polar orthorhombic (Pca21) ZrO2 with Zn on 6.25% of the cation sites and compensating vacancies on 3.12% of the O sites, stress-free, one quasi-random Zr30Zn2O62 cell, uniform polarization reversal through the tetragonal structure | LDA (remark: not checked against measurements) | ΔE_sw (switching barrier): 7.9 meV per formula unit | reaction energy of polarization switching, E_final − E_initial, without dopant rearrangement: 0.9 meV per formula unit | P_s = ΔP/2 along the c axis: 46.2 μC/cm²
MoF4 adsorbate on Mo(321) | r²SCAN+rVV10//rev-vdW-DF2 (remark: the same calculation in rev-vdW-DF2 missed its lab check; some starts fell apart, so it may be short-lived) | binding energy to the surface (negative if bound): -5.53 eV | E_f [reference phases: Mo(s), HF(g), H2(g)]: -5.53 eV
clean ZrN(100) surface, etch step Cl2(g) → 2 Cl (each on 1 Zr) (Cl2 breaking its Cl-Cl bond), 1.36 nm² supercell | r²SCAN+rVV10 (remark: its electronic state is in doubt) | zero-point contribution to the reaction energy, referenced to the separated reactants and taken to the product: 0.03 eV
amorphous In-Ga-Zn-O (In:Ga:Zn = 2:1:2), H atom (neighbours Zn at 1.78 Å (which has 4 O), In at 2.18 Å (4 O); nearest O at 2.37 and 2.42 Å) with the most spin in its sphere at an O vacancy holding two H (charge +1; as two H on metals; the missing O was bonded to 3 In and 1 Zn; nearest metals In at 2.0 Å, Zn at 2.1 Å, In at 2.3 Å, In at 2.5 Å and Zn at 3.6 Å) | HSE06 on r²SCAN geometries (remark: a learned potential made the glass; the structure isn't a minimum in HSE06; this form is never the stable one in HSE06) | isotropic ¹H HFCC: 880 MHz | principal ¹H hyperfine coupling constant of least magnitude: 877 MHz | principal value of A(¹H) with the second-largest magnitude: 881 MHz | ¹H A-tensor principal value (largest by absolute value): 883 MHz
amorphous In-Ga-Zn-O (In:Ga:Zn = 3:1:1), O atom (bonded to 3 In at 2.07 to 2.25 Å), defect-free, melt-quenched sample 4 | r2SCAN (remark: such values missed their lab check; a learned potential made the glass) | ¹⁷O NMR quadrupolar coupling parameter C_Q: 4.86 MHz | η_Q: 0.61
SiHF3 adsorbed on Mo/Si-terminated tetragonal MoSi2(110) | RPBE//rev-vdW-DF2 (remark: the same calculation in rev-vdW-DF2 missed its lab check on binding energies) | harmonic-oscillator adsorption free energy at 10 Pa, 200 °C: 0.66 eV | harmonic-oscillator adsorption free energy at 10 Pa, 300 °C: 0.90 eV | harmonic-oscillator adsorption free energy at 10 Pa, 400 °C: 1.14 eV
interstitial B at the coincidence interface of Al3Sc(111) with N-terminated WC-type TaN(0001), site of lowest segregation energy, one solute atom per 0.87 nm², near-coincidence match of 1:4 surface cells, in-plane rotation 0°, misfit accommodated by straining TaN -1.6% and -1.6% | r2SCAN (remark: an idealized interface, with no sites tried inside the TaN) | d_min(B-Al) at the B solute: 2.04 Å | d_min(B-Sc) at the B solute: 2.63 Å | Voronoi volume of the B solute: 11.7 Å^3
polar orthorhombic (Pca21) ZrO2 with Ni on 9.38% of the cation sites and compensating vacancies on 4.69% of the O sites, stress-free, one quasi-random Zr29Ni3O61 cell, single domain, axis 1 the long one and 3 along the polarization as counted from fluorite | r2SCAN (remark: not checked against measurements) | stiffness matrix element C44: 57 GPa | stiffness matrix element C55: 59 GPa | stiffness matrix element C66: 75 GPa
monoclinic zirconia, Si replacing Zr neighboring the O self-interstitial, charge-state-specific ground-state geometry | HSE06 (remark: it may have changed its form; not checked against measurements) | strain-induced shift in formation energy under -2% in-plane biaxial strain on (001), charge state q = 0: -160 meV
zinc-blende GeSi in F-43m, Re replacing Si | r2SCAN | Bader charge on Re for defect charge state q = +1: 0.09 e | Bader charge on Re for defect charge state q = 0: 0.00 e | Bader charge on Re for defect charge state q = -1: -0.09 e
the gas-phase reaction ZnCl(NiPr2) → ZnHCl + iPrN=CMe2 | transition-state theory on ωB97M-V//PBE0-D3(BJ) (remark: not checked against measurements) | log10(k∞/s⁻¹) at 200 °C: -5.9 | log10(k∞/s⁻¹) at 300 °C: -2.6 | log10(k∞/s⁻¹) at 400 °C: -0.2
Ir(111), with a quarter layer of O in fcc hollows (2×2), C atom (in C2H5; bonded to 2 H and C, and to O of the surface) of reacted GaEt3 (split into C2H5Ga (on Ir and O), C2H5 (on O) and C2H5 (on Ir)), coverage 0.98 per nm² | RPBE ΔSCF on r²SCAN+rVV10 geometries (remark: its lab check passed, but had no case like this; other products may be lower) | C 1s core-electron binding energy (CEBE) from E_F on a scale anchored to one measured line: 285.39 eV
Sb_Si substitution at the CSL Σ5 (310)[001] symmetric tilt boundary in CaF2-structured CoSi2, Γ = 1/0.89 atoms/nm² | PBEsol (remark: not checked against measurements; the fracture surfaces are metastable) | free-surface minus interface segregation energy per solute atom (Rice-Wang, negative = embrittling), with the solute at its as-cleaved surface site: 0.04 eV
gadolinium- and tantalum-doped TiO2 anatase (1 Gd and 1 Ta in place of titanium in 8 formula units), space group P1, fully optimized lattice, most stable atomic arrangement found | r²SCAN+rVV10 (remark: not checked against measurements) | ⟨Ti–X⟩ bond length: 1.938 Å | effective coordination number (ECoN) of Ti: 5.7 | ⟨Gd–X⟩ bond length: 2.242 Å | effective coordination number (ECoN) of Gd: 5.8 | ⟨Ta–X⟩ bond length: 1.972 Å | effective coordination number (ECoN) of Ta: 5.9
substitutional N on the O site in amorphous In-Ga-O (In:Ga = 1:2), on a threefold O site with Ga neighbors at 1.87, 1.88 and 2.04 Å in the pristine host, Fermi energy at the conduction band edge, with respect to ½N2 and ½O2 | r2SCAN (remark: a learned potential made the glass; not checked against measurements, and a related check on crystals missed; a single hole may be bound too weakly; one site in one model) | E_f (q = 0): 4.30 eV
gas-phase reaction TiF(NMe2)3 → Ti(NMe2)3 + F | a collision-limit estimate on CCSD(T)//PBE0-D3(BJ) (remark: not checked against measurements) | upper bound on log10(k∞/s⁻¹) at 200 °C: -51.6 | upper bound on log10(k∞/s⁻¹) at 300 °C: -39.6 | upper bound on log10(k∞/s⁻¹) at 400 °C: -31.2
Si–C bond-breaking reaction of Si(OH)3-CH(SiH3)2 (a cluster modeling SiC or SiCO) with OH⁻ in water, microsolvated by 3 extra waters, 1 mol/L etchant, associative route | PBE0-D3(BJ)/SMD//B3LYP-D4 (remark: this method missed its lab check; the change with temperature is unreliable) | log10 of the Eyring rate constant per bond (s⁻¹) at 80 °C and 1 M etchant: 0.9
Br2/RuAl(110), clean surface, coverage 1.00 per nm², reacted: split into 2 × Br (on Ru), 1 Br-Br bond opened | vdW-DF2 | length of the shortest adsorbate-to-surface Br-Ru bond: 2.69 Å
Al in Fm-3m, free-standing 0.66 nm diameter [110] nanowire, 6 atoms per repeat | RPBE on rescaled r²SCAN geometries | N(E_F): 0.640 states/(eV atom)
vacuum-separated HfO2 (100) slab containing 6 cation planes and constructed from the non-centrosymmetric orthorhombic structure (space group Pca2_1), polar axis c, 1×2 cell, bare, doped with 2 N for O and 1 O vacancy per 51 Å² cell, dopants in the outermost cation layer | LDA on r²SCAN+rVV10 geometries (remark: not checked against measurements; the doped film is only metastable) | dopant solution energy referenced to NH3 (taken up) and H2O (released): 2.784 eV per N | doping-induced shift of the dopant-side vacuum level relative to the far-side vacuum level: -0.25 eV
amorphous In-Ga-Zn-O (In:Ga:Zn = 4:1:1), O atom (bonded to 2 In and 1 Ga; 2.48 Å from the defect) at an O vacancy holding one H (charge +1; as H on metal; the missing O was bonded to 2 In, 1 Ga and 1 Zn; nearest metals Ga at 2.0 Å, Zn at 2.2 Å, In at 2.4 Å, In at 2.6 Å and In at 2.8 Å) | HSE06 on r²SCAN geometries (remark: such values missed their lab check; a learned potential made the glass) | ¹⁷O NMR quadrupolar coupling parameter C_Q: 6.12 MHz
cubic diamond (carbon), nitrogen–vacancy centre, in the lowest-lying minimum on its diffusion path | HSE06 (remark: the same calculation in r2SCAN missed its lab check) | lowest eigenvalue of the elastic dipole tensor in charge state 0 (positive for lattice expansion): -8.0 eV | second-largest principal component of the elastic dipole tensor for charge state 0 (positive if the defect expands the lattice): 0.1 eV | largest principal value of the elastic dipole tensor in charge state 0 (positive for lattice expansion): 8.9 eV
lone palladium atom on a free-standing one-layer 1H-TaS2 membrane with one missing S atom in the top face | r²SCAN+rVV10 on rev-vdW-DF2 geometries (remark: not checked against measurements; noisy, as this method makes the sheet falsely magnetic) | through-sheet diffusion barrier from above, starting at the landing site: 2.60 eV | activation energy for passing through the sheet from below, starting from the landing site: 2.44 eV
gaseous Ni(CO)3(PEt3) | PBE0-D3(BJ) | electric dipole moment: 4.59 D | E(HOMO): -6.27 eV | calculated E_LUMO − E_HOMO: 5.83 eV | zero-point energy (ZPE): 591.7 kJ/mol | standard entropy S° at 298 K: 585 J/(mol K) | harmonic wavenumber of the strongest infrared band: 2094 cm⁻¹